DFT results

GGA-PBE gives As1 Ga2 P1 [R3m] a ΔH$_{f}$ of -0.4 eV per atom.